Sc5P4Se [I4/m, #87] by DFT-r2SCAN → ρλ product along the least favorable axis 29.1 ×10⁻¹⁶ Ω m²
Pd8Cu2Al [C2/m, #12] by DFT-r2SCAN → mean Bader atomic volume of palladium 15.9 Å³, mean Bader atomic volume of copper 11.3 Å³, mean Bader atomic volume of aluminum 6.7 Å³
Ti4VSiSb2 [I4/mcm, #140] by DFT-r2SCAN → density of states at the Fermi level with spin-orbit coupling 0.80 per eV per atom
ZrNbAl2 [P4/mmm, #123] by DFT-r2SCAN → density of states at the Fermi level 0.50 per eV per atom
cubic Cu3B7O13I boracite by DFT-r2SCAN → enthalpy of formation -2.05 eV/atom
WNi6Zn [P4/mmm, #123] by DFT-r2SCAN → interband part of Im ε(ω) at a photon energy of 0.5 eV 21, interband part of Im ε(ω) at a photon energy of 0.75 eV 82, interband part of Im ε(ω) at a photon energy of 1 eV 64, interband part of Im ε(ω) at a photon energy of 1.25 eV 53, interband part of Im ε(ω) at a photon energy of 1.5 eV 60, interband part of Im ε(ω) at a photon energy of 2 eV 36
Ni7Au2 [P-31m] by DFT-r2SCAN → average interband ε₂ between 800 and 2500 nm 38
C12H17AlK4O18 [P-1, #2] by r2SCAN+rVV10 → hole effective mass mh* at 4° from [001] 2.4 m_e, mh at 15° to the (100) plane normal 8.2 m_e